First-principles data

DFT (LDA) predicts that a neutral vacancy on the Au sublattice (site 2 of 4) in Au7CuSn8 (P-3m1) (48 atoms per supercell) has an electronic density of states near the Fermi level (within about 0.4 eV) of 0.367 states/eV per atom. HSEsol gives Ge substituting for Si in Ni6BSi2 (P31m) (1 in 6) an electronic density of states near the Fermi level (within about 0.4 eV) of 0.281 states/eV per atom. DFT-HSE06 predicts that Sr2ScPd7P3 (I-4m2) has an electronic density of states near the Fermi level (within about 0.4 eV) of 0.315 states/eV per atom. r2SCAN+D3(BJ)-ATM predicts that Mg4Pt5Cu (P4/mmm) (remark: doubtful) has an electronic density of states near the Fermi level (within about 0.4 eV) of 0.254 states/eV per atom. TM gives a neutral vacancy on the La sublattice (next to 5 Cl and 1 In) in La4InCl5 (C2/m) (30 atoms per supercell) an electronic density of states near the Fermi level (within about 0.4 eV) of 0.519 states/eV per atom. DFT (LDA) predicts that P incorporated on the N sublattice in Zr5Al3N (P63/mcm) (on 1 of 4 sublattice sites) has an electronic density of states near the Fermi level (within about 0.4 eV) of 0.760 states/eV per atom. DFT-HSE06 predicts that As incorporated on the Ge sublattice in VWGeSi3 (P4mm) (on 1 of 4 sublattice sites) has an electronic density of states near the Fermi level (within about 0.4 eV) of 0.244 states/eV per atom. DFT-PBEsol predicts that a neutral Nb vacancy (site 2 of 7) in TaNb7As2P6 (Cm) (32-atom cell) has an electronic density of states near the Fermi level (within about 0.4 eV) of 0.457 states/eV per atom. mBEEF predicts that Na substituting for In in Nb3In (Pm-3n) (1 in 8) has an electronic density of states near the Fermi level (within about 0.4 eV) of 1.239 states/eV per atom. DFT-HSE06 predicts that In4NAs3 (Amm2) has an electronic density of states near the Fermi level (within about 0.4 eV) of 0.108 states/eV per atom. BLYP predicts that neutral antisite Ti on the Al sublattice (11-fold site) in TiIrAl5 (P4/mmm) (28 atoms per supercell) has an electronic density of states near the Fermi level (within about 0.4 eV) of 0.456 states/eV per atom. DFT-PBEsol gives a neutral vacancy on the P sublattice (5-fold site) in Ca2Ni4ZnP3 (P-4m2) (30 atoms per supercell) an electronic density of states near the Fermi level (within about 0.4 eV) of 0.507 states/eV per atom. DFT-HSE06 gives Ru2Ta2C3 (P-1) an electronic density of states near the Fermi level (within about 0.4 eV) of 0.265 states/eV per atom. DFT-HSE06 gives a neutral vacancy on the Au sublattice in Ca2AuCu (P4/mmm) (32 atoms per supercell) an electronic density of states near the Fermi level (within about 0.4 eV) of 0.569 states/eV per atom. DFT-r2SCAN predicts that B incorporated on the C sublattice (next to 3 Ta and 3 Zr) in Zr2Ta2WC5 (C2/m) (on 1 of 15 sublattice sites) has an electronic density of states near the Fermi level (within about 0.4 eV) of 0.258 states/eV per atom. r2SCAN+rVV10 gives MnAu2Ga (Fm-3m) an electronic density of states near the Fermi level (within about 0.4 eV) of 0.344 states/eV per atom, a DOS spin polarization near EF of -21.37 % and a largest atomic spin magnetic moment of 4.228 Bohr magnetons. DFT (LDA) gives MnCo2Ge (Fm-3m) an electronic density of states near the Fermi level (within about 0.4 eV) of 0.507 states/eV per atom, a DOS spin polarization near EF of 29.24 % and a largest atomic spin magnetic moment of 2.883 Bohr magnetons. Experiment gives it an ordered moment of 3.61 μB (for Mn, spin moment, neutron scattering). HISS predicts that Co incorporated on the Al sublattice (6-fold site) in Pt2Al3 (P-3m1) (on 1 of 18 sublattice sites) has an electronic density of states near the Fermi level (within about 0.4 eV) of 0.176 states/eV per atom, a DOS spin polarization near EF of -2.77 %, a total magnetization of the cell of 2.428 Bohr magnetons and a largest atomic spin magnetic moment of 2.203 Bohr magnetons. HSE12s predicts that GaSiSn2Bi2 (Pm) has an electronic density of states near the Fermi level (within about 0.4 eV) of 0.441 states/eV per atom. MGGAC gives TiWRu3Co3 (P-4m2) an electronic density of states near the Fermi level (within about 0.4 eV) of 0.995 states/eV per atom. DFT-HSE06 gives neutral antisite Cu on the Pd sublattice in Sc4Pt2PdCu (R-3m) (32 atoms per supercell) an electronic density of states near the Fermi level (within about 0.4 eV) of 0.481 states/eV per atom. DFT-r2SCAN gives a neutral H interstitial in WMo2AlN4 (P3m1) (32 atoms per supercell) an electronic density of states near the Fermi level (within about 0.4 eV) of 0.476 states/eV per atom. r2SCAN+D3(BJ) predicts that a neutral vacancy on the Sn sublattice (site 1 of 3) in TiSn3S5Se3 (P1) (24 atoms per supercell) (remark: doubtful: the average over energy may be far from the value at the Fermi level itself, and can even change the other way) has an electronic density of states near the Fermi level (within about 0.4 eV) of 0.257 states/eV per atom. DFT-HSE06 gives Sc3SnO (Pm-3m) an electronic density of states near the Fermi level (within about 0.4 eV) of 0.776 states/eV per atom.